First-principles data

We ran ωB97M-V//ωB97X-D3(BJ) on the gas-phase dissociation CoCp(CO)(NH3) → CoCp(NH3) + CO (remark: not checked against measurements; a ground state's spin is unsure) and found that its bond dissociation energy at 0 K is 0.99 eV. When wz-GaN:Zn,Nb with 25% Zn and 12.5% Nb as percentages of all cation sites (stress-free, one quasi-random Ga30Zn12Nb6N48 cell) is calculated with r2SCAN (remark: not checked against measurements), the lattice constant a is 3.241 Å and the lattice constant c is 5.230 Å. We ran rev-vdW-DF2 on the reaction cyclo[C(CH2CH3)CH2CHCHCHCH]* → PhEt* + H* on Mo(321) (PhEt: ethylbenzene) and found that its C-H distance in the transition state (breaking bond) is 1.45 Å, its magnitude of the transition state's imaginary frequency (rigid slab) is 920 cm-1, its net Bader charge on the adsorbate in the transition state is -1.08 e and its zero-point correction to the forward barrier is -0.08 eV. We ran r2SCAN+rVV10 with HSE06 band edges on a F_Sb center in GaSb (gallium(III) antimonide) (with the pure elements as reservoirs) (remark: an unsure finite-size correction; not checked against measurements) and found that its formation energy with Fermi level in mid gap is -1.01 eV and its most stable charge with Fermi level in mid gap is -2 e. When AlBrI₂/Al₃Ta(110) (Al-terminated) is calculated with detailed balance with unit sticking on rev-vdW-DF2 (remark: this method missed its lab check on binding energies), the log10 of the desorption rate constant in s⁻¹ (200 °C) is -9.4, the log10 of the desorption rate constant in s⁻¹ (300 °C) is -4.7 and the log10 of the desorption rate constant in s⁻¹ (400 °C) is -1.5. When the gas-phase reaction HfCl3(NHtBu) → HfCl3(NH2) + Me2C=CH2 is calculated with transition-state theory on r2SCAN-D4//PBE0-D3(BJ) (remark: not checked against measurements), the log10 of the high-pressure rate constant in s⁻¹ (200 °C) is -12.8, the log10 of the high-pressure rate constant in s⁻¹ (300 °C) is -8.1 and the log10 of the high-pressure rate constant in s⁻¹ (400 °C) is -4.7. We ran r2SCAN ΔSCF on a Liᵢ-Al_Si pair in Si (elemental silicon) (charge 0, atom: Li with 1 Al at 2.44 Å and 9 Si at 2.48 to 2.78 Å, part of the defect) (remark: such values missed their lab check, which had only other elements; one k-point can split like atoms by about 0.3 eV) and found that its core-level Li 1s binding-energy shift (relative to interstitial Li at charge +1) is -0.52 eV, its initial-state part of the Li 1s shift (relative to interstitial Li at charge +1) is -0.51 eV and its final-state (screening) part of the Li 1s shift (relative to interstitial Li at charge +1) is -0.01 eV. When C (Fd-3m) (in shear on (110) along [001], other stresses relaxed) is calculated with RPBE (remark: the same calculation in r2SCAN missed its lab check), the ideal shear strength (first peak of the true stress) is 81.7 GPa. We ran ωB97M-V/SMD//B3LYP-D4 on the aqueous oxidation of the Si-Si bond of SiH3-SiH3 (a cluster model of silicon) by HO2⁻ (3 further explicit waters, etchant at 1 mol/L, multistep oxidation) (remark: this method missed its lab check) and found that its gas-phase electronic part of the Gibbs energy barrier at 25 °C is -60.6 kJ/mol, its continuum solvation part of the Gibbs energy barrier at 25 °C is 65.7 kJ/mol, its zero-point part of the Gibbs energy barrier at 25 °C is 2.6 kJ/mol, its thermal enthalpy part of the Gibbs energy barrier at 25 °C is 2.0 kJ/mol and its entropic (-TΔS) part of the Gibbs energy barrier at 25 °C is 41.2 kJ/mol. We ran r2SCAN ΔSCF on an O atom (bonded to 2 Hf at 2.10 to 2.14 Å and 2 W at 2.17 Å; 1.5 Å into the orthorhombic Hf0.5Zr0.5O2 from the electrode's outer plane that the polarization points towards) in a stack of orthorhombic Hf₀.₅Zr₀.₅O₂ sandwiched between W(001) electrodes (remark: atoms' shifts narrowly missed their lab check; one small model of the interface; the oxide's binding energies are probably too high) and found that its core-level O 1s binding energy (from the Fermi level, calibrated to one measured line) is 531.18 eV. We ran B3LYP-D4/C-PCM on the first transition state in the aqueous cleavage of the Si-H bond of Si-H at a corner of a ten-atom cage cut from silicon and capped with H, as on a (111) face (a cluster model of silicon) by F⁻ (3 further explicit waters, etchant at 1 mol/L, associative path; at this point: Si-F forms) and found that its Si-H distance (bond to the leaving group) is 1.490 Å, its magnitude of the imaginary frequency is 60 cm-1, its Si-F distance (forming bond) is 2.083 Å and its angle between the forming bond and the bond to the leaving group is 82 degrees. When AlMe3 adsorbed on α-cristobalite SiO2(101) with 4.9 NH2 per nm² (coverage 0.61 per nm², intact) is calculated with ωB97M-V//r2SCAN+rVV10 (remark: not checked against measurements; the surface is metastable, as it has a lower form), the adsorption energy (against half a free Al2Me6 molecule) is -1.01 eV.